{"formula": "tetragonal tungsten silicide", "sg": "I4/mmm", "case": "(0 0 1) facet, t_film = 11.7 Å", "xc": "r²SCAN+SOC", "density of states within about 0.2 eV of the Fermi level [states/eV per atom]": 0.368}
{"formula": "Ca2N (calcium subnitride)", "sg": "R-3m", "xc": "PBEsol", "density of states within about 0.2 eV of the Fermi level [states/eV per atom]": 0.300, "mean Fermi velocity [10⁵ m/s]": 4.583}
{"formula": "SrSnP", "sg": "P4/nmm", "case": "(100) surface, 10.8 Å film", "xc": "PBEsol", "density of states within about 0.2 eV of the Fermi level [states/eV per atom]": 0.363}
{"formula": "CuO (copper monoxide)", "sg": "P42/mmc", "xc": "LDA", "density of states within about 0.2 eV of the Fermi level [states/eV per atom]": 0.555, "mean Fermi velocity [10⁵ m/s]": 3.005}
{"formula": "MnAu4", "sg": "I4/m", "case": "(1 1 0) facet, t_film = 9.1 Å", "xc": "LDA", "density of states within about 0.2 eV of the Fermi level [states/eV per atom]": 0.357, "spin polarisation near the Fermi level [%]": -24.17, "largest spin moment on one atom [μB]": 3.861}
{"formula": "L12 PtAu3", "sg": "Pm-3m", "xc": "r²SCAN", "density of states within about 0.2 eV of the Fermi level [states/eV per atom]": 0.432}
{"formula": "Heusler ScCu2In", "case": "(1 1 0) facet, t_film = 11.2 Å", "xc": "PBE", "density of states within about 0.2 eV of the Fermi level [states/eV per atom]": 0.539}
{"formula": "W3Re", "sg": "Immm", "case": "(0 1 0) facet, t_film = 4.4 Å", "xc": "PBEsol", "density of states within about 0.2 eV of the Fermi level [states/eV per atom]": 0.852}